Simulation summary

Sc2CoNiZn2 (Pmma), superlattice with a 1 + 1 repeat
functional: MGGAC
mean density of states in a window of roughly ±0.4 eV centred on EF: 0.766 states/eV per atom

Nb6GeSb (Pm-3), 1 + 1 superlattice
functional: HSE06
mean density of states in a window of roughly ±0.4 eV centred on EF: 0.837 states/eV per atom

ordered Fe3Si0.5Ge0.5 (P-4m2), superlattice with a 2 + 2 repeat
functional: r2SCAN
mean density of states in a window of roughly ±0.4 eV centred on EF: 0.448 states/eV per atom
spin polarization ratio near the Fermi energy: -29.60 %
Voigt–Reuss–Hill shear modulus: 85.49 GPa
Young's modulus (Voigt–Reuss–Hill average): 220.0 GPa
maximum local spin moment: 2.767 Bohr magnetons
M_orb for the most magnetic atomic species: 0.062 Bohr magnetons

In4Bi (P-3m1)
functional: PBEsol
remark: doubtful: differences from other cells or methods may come from unequal k-meshes, smearings or other settings
mean density of states in a window of roughly ±0.4 eV centred on EF: 0.454 states/eV per atom